We ran rev-vdW-DF2 on CH₂NC adsorbate on Al/Cu-terminated η2-CuAl(001) slab (axes b < c < a) and found that its net Bader charge on the adsorbate is -2.00 e, its work function change on adsorption (one adsorbate per 1.23 nm²) is 0.05 eV and its highest harmonic wavenumber of the adsorbate is 3011 cm-1.
When cyclo[C(CH₃)(SiCl)CHCHCHCH] on the Si-terminated ZrSi₂ (021) facet (axis convention c < a < b) is calculated with rev-vdW-DF2, the net Bader charge on the adsorbate is -0.95 e, the work function change on adsorption (one adsorbate per 0.92 nm²) is -0.47 eV and the highest harmonic wavenumber of the adsorbate is 3125 cm-1.
We ran rev-vdW-DF2 on (CH3)3CNH2 adsorbed on Ru(0001) precovered with 4.9 C2H5 per nm² (1.02 nm² cell) (remark: the layer rearranges into a higher form than its reference, and a lower one may exist; the layer has a lower arrangement that the search missed; the search may have missed a lower arrangement of the layer) and found that its net Bader charge on the adsorbate is 0.09 e, its work function change on adsorption is -0.33 eV and its highest harmonic wavenumber of the adsorbate is 3389 cm-1.
We ran rev-vdW-DF2 on CH₃CHCH₂ on the Si-terminated PtSi(011) surface (axes b < a < c) with a precoverage of 12.7 Pt per nm² (supercell area of 1.58 nm²) (remark: the surface itself rearranges; the layer rearranges into a lower form than its reference; the layer has a lower arrangement that the search missed; the layer is metastable) and found that its net Bader charge on the adsorbate is 0.06 e, its work function change on adsorption is -0.49 eV and its highest harmonic wavenumber of the adsorbate is 3011 cm-1.